Calculated properties

compound	space group	case	theory	remark	result
Y3Si	Pnma	(001) surface, ending in Si over Y	r²SCAN	-	half the trace of the surface stress tensor (tensile positive) -0.7 N/m
BaSr₂O₃	Immm, no. 71	K_Ba defect	r²SCAN with HSE06 band edges	further charges may be stable	N_unpaired (q = 0) 1; N_unpaired (q = -1) 0.00